Computed values

formula; symmetry; functional; result
C12H8FN2O2V; P-1; r²SCAN+rVV10; "average Bader volume per N atom 12.4 Å³; average Bader volume per H atom 6.1 Å³; average Bader volume per V atom 6.8 Å³; average Bader volume per C atom 9.8 Å³; average Bader volume per O atom 17.4 Å³; average Bader volume per F atom 15.9 Å³"
SrMgF₄; Cmc2₁; r²SCAN; bulk modulus B 74 GPa
Y₂RuInC; P4/mmm; r²SCAN; "n(Y 4d) per atom summed over filled states 2.0; centroid of the occupied Y 4d PDOS (EF = 0) -2.63 eV; n(Ru 4d) per atom summed over filled states 7.1; centroid of the occupied Ru 4d PDOS (EF = 0) -2.58 eV; n(In 5s) per atom summed over filled states 1.2; centroid of the occupied In 5s PDOS (EF = 0) -6.13 eV"
Ba₃ScTi₂O₉; P-3m1; r²SCAN; "Curie point temperature 116 K; mean-field ordering temperature 170 K; Curie–Weiss temperature 170 K; energy width of the spin-wave spectrum 440 meV"
Mg₂Ni₃O₈; P6₃mc; r²SCAN+U shifted to the HSE06 gap; "refractive index n (λ → ∞) 2.63; optical permittivity ε_opt 6.90; n(589 nm) 3.01; birefringence in the long-wavelength limit 0.234; optical anisotropy Δn (589 nm) 0.242; optical absorption edge at 1 μm⁻¹ (direct transitions only) 2.29 eV"
SrAgSb2; P4/nmm; r²SCAN+rVV10; Fermi-level DOS including spin-orbit effects 0.55 per eV per atom
PdC₁₀N₂H₁₀Cl₄; C2/m; r²SCAN+rVV10; energy separation between the two highest valence bands 0.00 eV
Co4ZnAl5; P4/mmm; r²SCAN; V/N 12 Å3/atom
LiCdRuF6; P-31c; r²SCAN; ruthenium site moment 0.65 μB
NiCr₂S₄; C2/m; r²SCAN shifted to the HSE06 gap; "b-axis refractive index at 589 nm 3.48; n (λ = 589 nm, E at 56° to c) 3.97; real part of the refractive index at 589 nm with the electric field 29° off the a axis 4.18"
MgNiGa₄O₈; R3m; r²SCAN+U; "zz component of the Mg electric-field-gradient tensor in its principal axis system -0.032 ×10²¹ V/m²; Mg quadrupolar asymmetry parameter ηQ 0.00; magnitude of the Mg quadrupole coupling constant 0.152 MHz; position of the highest-frequency peak in the magnesium NQR spectrum 0.046 MHz; zz component of the Ni electric-field-gradient tensor in its principal axis system -0.091 ×10²¹ V/m²; Ni quadrupolar asymmetry parameter ηQ 0.00"
SrMg2AuSn; I4mm; r²SCAN; "G-modulus 24.1 GPa; elastic modulus 62.4 GPa; Poisson's coefficient ν 0.29; density 5.84 g/cm³; bulk modulus of elasticity 50.2 GPa; universal anisotropy factor AU 0.19"
C₂H₁₄CuF₈N₂O₄V₂; P-1; r²SCAN+U+rVV10; "Bader partial charge averaged over N sites -1.15 e; Bader partial charge averaged over H sites 0.43 e; Bader partial charge averaged over Cu sites 1.38 e; Bader partial charge averaged over V sites 2.25 e; Bader partial charge averaged over C sites 0.30 e; Bader partial charge averaged over O sites -1.06 e"
Y₅MgRu₄; P4/mmm; r²SCAN; "interband contribution to ε2 at 3 eV 10; interband contribution to ε2 at 5 eV 7.7"
InGeF₃; P2₁; r²SCAN+rVV10; "valence-band density-of-states effective mass 2.2 m_e; VB effective density of states at room temperature 8.4e+19 cm^-3; energy separation between the two highest valence bands 0.60 eV"
Ba2Mn3Bi2O2; I4/mmm; r²SCAN; "Pugh ratio (K/G) 1.58; longitudinal sound velocity 3.67 km/s; shear wave velocity 2.15 km/s; average speed of sound 2.38 km/s; Debye temperature (ΘD) 250 K; minimum phonon thermal conductivity 0.55 W/(m K)"
Mg4Ag3Bi; R-3m; r²SCAN; "n(Ag 4d) per atom summed over filled states 9.9; centroid of the occupied Ag 4d PDOS (EF = 0) -5.44 eV; n(Bi 6s) per atom summed over filled states 1.9; centroid of the occupied Bi 6s PDOS (EF = 0) -11.39 eV; n(Bi 6p) per atom summed over filled states 4.6; centroid of the occupied Bi 6p PDOS (EF = 0) -2.91 eV"
Na₂PdP; Cmcm; r²SCAN; "interband contribution to ε2 at 3 eV 6.2; interband contribution to ε2 at 5 eV 6.2"
Ba₆Ag₁₆N; Im-3m; r²SCAN; "n(Ba 5p) per atom summed over filled states 6.0; centroid of the occupied Ba 5p PDOS (EF = 0) -14.14 eV; n(Ag 4d) per atom summed over filled states 9.9; centroid of the occupied Ag 4d PDOS (EF = 0) -5.02 eV; n(N 2p) per atom summed over filled states 4.7; centroid of the occupied N 2p PDOS (EF = 0) -1.99 eV"
Ba₂HfS₄; I4/mmm; r²SCAN+rVV10; "zz component of the Ba electric-field-gradient tensor in its principal axis system -4.50 ×10²¹ V/m²; Ba quadrupolar asymmetry parameter ηQ 0.00; magnitude of the Ba quadrupole coupling constant 25.7 MHz; position of the highest-frequency peak in the barium NQR spectrum 12.8 MHz; zz component of the Hf electric-field-gradient tensor in its principal axis system -2.70 ×10²¹ V/m²; Hf quadrupolar asymmetry parameter ηQ 0.00"
BaCaPt₁₀; Pmmm; r²SCAN; V/N 19 Å3/atom
CaTaO₂N; Pmc2₁; r²SCAN; "zz component of the Ta electric-field-gradient tensor in its principal axis system -14.2 ×10²¹ V/m²; Ta quadrupolar asymmetry parameter ηQ 0.96; magnitude of the Ta quadrupole coupling constant 1088 MHz; position of the highest-frequency peak in the tantalum NQR spectrum 210 MHz; zz component of the N electric-field-gradient tensor in its principal axis system -2.86 ×10²¹ V/m²; N quadrupolar asymmetry parameter ηQ 0.38"
ScIn₂CrS₆; R3; r²SCAN; "elastic constant C11 145 GPa; elastic constant C12 67.4 GPa; elastic constant C13 59.6 GPa; elastic constant C33 128 GPa; elastic constant C44 41.5 GPa; elastic constant C14 -3.4 GPa"
ZnReF₆; R-3; r²SCAN; elastic constant C15 1.5 GPa
Ba₄CaPa₃O₁₂; Im-3m; r²SCAN; magnetic moment per atom 0.0 Bohr magnetons per atom
Mg₆Ir₂Au; P-3m1; r²SCAN; "L* (CIELAB colour) 78; a* coordinate in CIELAB color space 2; b* value 0.00; chroma in the CIE L*a*b* colour space 2"
Sm₉Ga₄; I4/m; r²SCAN; "average Bader volume per Sm atom 25.2 Å³; average Bader volume per Ga atom 33.1 Å³"
Tl₅InO₄; C2/m; r²SCAN+rVV10; "valence-band density-of-states effective mass 2.0 m_e; VB effective density of states at room temperature 7.3e+19 cm^-3; energy separation between the two highest valence bands 0.01 eV"
Ba₂AgAu; Amm2; r²SCAN; "zz component of the Ag electric-field-gradient tensor in its principal axis system 5.27 ×10²¹ V/m²; Ag quadrupolar asymmetry parameter ηQ 0.67"
Rh2Al; Cmcm; r²SCAN; shortest Rh–Al distance 2.47 angstrom
InSn₂Sb₃; I4/mmm; r²SCAN+rVV10; "L* (CIELAB colour) 92; a* coordinate in CIELAB color space -1; b* value 0.00; chroma in the CIE L*a*b* colour space 1"
BiCu₃O₄; Pm-3n; HSE06; "maximum absolute local magnetic moment on Cu (atomic-sphere integration) 0.52 μB; maximum absolute local magnetic moment on O (atomic-sphere integration) 0.17 μB"